Formula, Space group, Case, Theory, Average outward displacement of the defect's nearest neighbors [Å], Largest displacement of a host atom [Å]
ZnV8, #139, "Va_V^{×} (next to 13 V and 1 Zn), simulation box of 27 atoms", DFT (r2SCAN), -0.024, 0.165
W3TaSe6Te2, #187, "V_Te^{×}, simulation box of 36 atoms", r²SCAN+rVV10, -0.134, 0.158
SnGeSi, #164, "Sn_Si^{×}, simulation box of 24 atoms", DFT (r2SCAN), 0.157, 0.178
MgHgSe2, P1, "neutral Hg vacancy (site 1 of 2), 32-atom cell", hybrid DFT (HSE06), -0.442, 1.919
Pd5Sn7, I4mm, "neutral Pd vacancy (10-fold site), 36-atom cell", DFT (r2SCAN), -0.070, 0.139
Li2K2SeTe, #99, "V_Se^{×}, simulation box of 48 atoms", hybrid DFT (HSE06), 0.119, 0.124
Ga2Al5As7, R3m, "neutral As vacancy (site 2 of 7), 42-atom cell", DFT (r2SCAN), -0.207, 0.517
CuCaO2, #63, "V_Ca^{×}, simulation box of 32 atoms", DFT (r2SCAN), 0.157, 0.199
TlK2AsCl6, #146, "Tl_K^{×} (site 1 of 2), simulation box of 30 atoms", DFT (r2SCAN), 0.050, 0.152
CuAg3Pd12, #123, "V_Ag^{×} (site 1 of 2), simulation box of 32 atoms", DFT (r2SCAN), -0.055, 0.087
Ni5Pt2Co2Mn3, #6, "Co_Mn^{×} (next to 4 Co, 4 Ni and 4 Pt), simulation box of 24 atoms", DFT (r2SCAN), -0.034, 0.063
ordered Al0.75Ga0.25N, #156, "V_N^{×} (site 4 of 4), simulation box of 32 atoms", DFT (r2SCAN), -0.032, 0.075